First-principles data

HSE06 gives Ag substituting for Hg (next to 4 Te) in Hg4STe3 (space group P-4m2) (1 in 16) (remark: doubtful) a net spin magnetization integrated over the cell of 1 Bohr magnetons.